Simulation summary

| compound | space group | system | functional | average volume per atom [Å3/atom] |
|---|---|---|---|---|
| ClI$_5$Zr$_2$ | Amm2, #38 | - | r²SCAN+D3(BJ)-ATM | 38 |
| V2GaC | P63/mmc | -2.4% biaxial strain in the (10-10) plane | HSEsol | 11 |